Computed values

polar orthorhombic (Pca21) HfO2 with La on 12.5% of the cation sites and compensating vacancies on 3.12% of the O sites, with the dopants filling adjacent cation planes in turn, normal to the polar phase's b axis, stress-free, Hf28La4O62 cell by r2SCAN+rVV10 (remark: not checked against measurements) → lattice constant a 5.272 Å, lattice constant b 5.109 Å, lattice constant c 5.123 Å
a single Ge adatom on bare GaAs(110) by DFT (PBEsol) (remark: not checked against measurements) → adsorption energy from the free atom (negative if bound) -3.000 eV
single Sn adatom on uncoated AlN(10-10) by transition-state theory on r2SCAN+rVV10 (remark: this method missed its lab check on barriers; assumes that the spin changes freely along the path) → rate per path of hopping in the second easiest direction (25 °C) 1.6e-11 s⁻¹, rate per path of hopping in the second easiest direction (100 °C) 8.9e-07 s⁻¹, rate per path of hopping in the second easiest direction (250 °C) 0.24 s⁻¹, rate per path of hopping in the second easiest direction (400 °C) 240 s⁻¹
boron nitride, recoiling N atom, hexagonal BN structure, bonded to 3 B, 192-atom cell at 0 K, at r2SCAN+rVV10's lattice, kicked about 3° off [10-10], 57° from pointing at a bonded neighbour, on a line that passes 0.1 Å from the B atom 2.9 Å ahead, one trajectory after a recoil of 32.6 eV by r2SCAN molecular dynamics → time of the highest potential energy 28.9 fs, distance of the struck atom from its site (at the highest potential energy) 2.41 Å, closest B-B approach in the cell 1.78 Å, closest B-N approach in the cell 1.18 Å, closest N-N approach in the cell 1.35 Å